Calculated properties

Q: What does LAK on r2SCAN geometries give for the 24 In atoms in amorphous InGaZnO4 (cooled at 3 K/ps) (defect-free, quenched sample 8) (remark: such values missed their lab check, which had only other elements; a learned potential made the glass)?
A: The average absolute nuclear quadrupole coupling constant C_Q of ¹¹⁵In across all sites is 225 MHz, the average absolute ¹¹⁵In NQCC (C_Q) across the 9 sites bonded to 5 O atoms is 227 MHz and the average absolute ¹¹⁵In NQCC (C_Q) across the 15 sites bonded to 6 O atoms is 224 MHz.